Computed values

When a Cl atom (in Cl2Si; bonded to Si) of reacted SiCl4 (split into Cl2Si (on O and Ru) and 2 × Cl (on Ru)) on (2×2)-O/Ru(0001) (0.25 ML, hcp hollow) (adsorbed at a surface density of 0.99 × 10¹⁴ per cm²) is calculated with PBEsol ΔSCF on r2SCAN+rVV10 geometries (remark: not checked against measurements; other products may be lower), the core-level Cl 2p3/2 binding-energy shift (relative to Cl bonded to Si in gaseous SiCl4, after adding the adsorbate-free surface's work function) is -2.44 eV.

When a Cl atom (bonded to Al) of intact adsorbed AlMe2Cl on (101) face of alpha-cristobalite SiO₂ with 2.4 O-bound trimethylsilyl groups and 2.4 OH groups per square nanometre (adsorbed at a surface density of 0.61 × 10¹⁴ per cm²) is calculated with r2SCAN ΔSCF on r2SCAN+rVV10 geometries (remark: not checked against measurements; one of several forms of this termination), the core-level Cl 2p3/2 binding-energy shift (relative to Cl bonded to Al in gaseous AlMe2Cl) is -2.10 eV, the initial-state part of the Cl 2p3/2 shift (relative to Cl bonded to Al in gaseous AlMe2Cl) is -1.02 eV and the final-state (screening) part of the Cl 2p3/2 shift (relative to Cl bonded to Al in gaseous AlMe2Cl) is -1.08 eV.